formula  symmetry  system  method  remark  average Fermi velocity [×10⁵ m/s]
In2IrBa  Cmcm  geometry optimized at the r²SCAN level, axis convention a < c < b  r2SCAN+SOC  -  5.01
Al2NiSc  Cmcm  r2SCAN structure, axes a < c < b  DFT-HSE06  -  6.54
Ir3CaSi7  R-3c  r2SCAN-optimized geometry  DFT-PBEsol  -  3.98
Sc2Ni2In  P4/mbm  r2SCAN structure  DFT-PBEsol  -  4.00
Mo5Ge3  I4/mcm  r2SCAN-optimized geometry  DFT-PBEsol  -  3.23
Ir3Y  R-3m  r2SCAN-optimized geometry  LAK  -  2.90
L10 ZnPt  -  r2SCAN-optimized geometry  DFT-PBEsol  -  12.0
Ba2N  R-3m  r2SCAN-optimized geometry  r2SCAN+SOC  without dispersion, so weakly bound layers or chains may lie too far apart  3.65
Ga9Rh2  P21/c  after r2SCAN structural relaxation, unit cell with b < a < c  DFT-PBEsol  -  5.63
SrAu2Ga2  P4/nmm  r2SCAN structure  DFT-HSE06  -  8.56
Ga6Y  P4/nbm  r2SCAN-optimized geometry  LAK  -  11.2
Li2Sb  P-62c  r2SCAN structure  DFT-PBEsol  -  8.26
Zr5AgPb3  P63/mcm  r2SCAN structure  DFT-PBEsol  -  2.74
Pd3YS4  Pm-3n  r2SCAN-optimized geometry  DFT-r2SCAN  -  3.59
CrB-type AlZr  -  geometry optimized at the r²SCAN level, axis convention a < c < b  DFT-PBEsol  -  4.86
full-Heusler GaNbNi2  -  r2SCAN-optimized geometry  r2SCAN+SOC  the lattice has imaginary phonons at 295 K in one or more functionals  3.96